Compound  System  Theory  Remark  Result
ZnEt2 adsorbed on hydroxylated monoclinic HfO2(-111), with 2.3 terminal OH and 2.3 bridging OH per nm²  coverage 0.76 per nm², intact  ωB97M-V//r2SCAN+rVV10  not checked against measurements  electronic adsorption energy ΔE$_{ads}$, exothermic negative -1.60 eV
atomic O adsorbed on fluorinated monoclinic ZrO2(001), with 7.5 bridging F per nm²  coverage 0.93 per nm²  ωB97M-V//r2SCAN+rVV10  not checked against measurements  electronic adsorption energy ΔE$_{ads}$, exothermic negative -1.96 eV; adsorption energy using one-half the total energy of free O$_2$ as the zero 0.72 eV
CH3 adsorbed on Si(100)-(2×1), with one Cl on each dimer atom  coverage 0.85 per nm², intact  r2SCAN+rVV10  not checked against measurements; a bond of the surface opens  electronic adsorption energy ΔE$_{ads}$, exothermic negative -0.77 eV
SiMe3Cl adsorbed on amorphous Si3N4 with 4.3 NH2 and 4.3 NH per nm²  coverage 0.86 per nm², intact  RPA+rSE@PBEsol//r2SCAN+rVV10  not checked against measurements; one small patch, and a learned potential made the glass; the surface is metastable, as it has a lower form  electronic adsorption energy ΔE$_{ads}$, exothermic negative -0.49 eV
TaCl$_5$ on hydroxylated α-quartz SiO$_2$(0001) with 9.7 geminal (Q2) silanols per nm²  coverage 0.70 per nm², intact  r2SCAN+rVV10  this method missed its lab check  electronic adsorption energy ΔE$_{ads}$, exothermic negative -1.03 eV
SiF(CH$_3$)$_3$* on Mo(110)  -  RPBE//rev-vdW-DF2  the same calculation in rev-vdW-DF2 missed its lab check  adsorbate binding energy (negative = attractive) 0.16 eV; formation energy w.r.t. CH$_4$(g) + SiH$_4$(g) + HF(g) + H$_2$(g) -0.10 eV
SiHCl$_3$ on mono-Cl-terminated Ge(100)-(2×1), both dimer atoms carrying one Cl each  coverage 0.78 per nm², intact  RPBE-D3//r2SCAN+rVV10  not checked against measurements  electronic adsorption energy ΔE$_{ads}$, exothermic negative -0.25 eV
clean RuO$_2$(110) with adsorbed HfBr$_4$  coverage 0.85 per nm², intact  r2SCAN+rVV10  this method missed its lab check; partly dissociated, with a bond stretched by over 18%; the slab's magnetism is unchecked; the slab's magnetism is probably much exaggerated; at best metastable, as a reacted form is lower in r2SCAN+rVV10  electronic adsorption energy ΔE$_{ads}$, exothermic negative -3.36 eV